Computed values

Crystal	Space group	System	Theory	Remark	Result
Cr2PPtW	P4/mmm, tetragonal	-	r²SCAN	-	calculated density 10.52 g/cc; avg. NN distance r_NN 2.332 Å; unit-cell parameter a 4.278 Å; c-axis length 4.433 Å; ⟨d⟩ from the P site to its 6 NNs 2.165 Å
C7H4Cl2O	P21	at 4 GPa	r2SCAN+D3(BJ)	-	calculated density 2.055 g/cc; avg. NN distance r_NN 1.247 Å; minimum distance from Cl to its nearest neighbors 1.707 Å; longest Cl bond length in the first coordination shell 1.711 Å; (V − V_0)/V_0 -17.46 %
Al4MgRh5	P4/mmm, tetragonal	-	r²SCAN	-	calculated density 7.969 g/cc; avg. NN distance r_NN 2.563 Å; unit-cell parameter a 2.990 Å; c-axis length 15.07 Å; ⟨d⟩ from the Mg site to its 14 NNs 2.822 Å
CdMnOS	P4/nmm, tetragonal	-	r²SCAN	not the ground state	calculated density 5.151 g/cc; avg. NN distance r_NN 2.333 Å; unit-cell parameter a 3.890 Å; c-axis length 9.179 Å; ⟨d⟩ from the Mn site to its 4 NNs 2.029 Å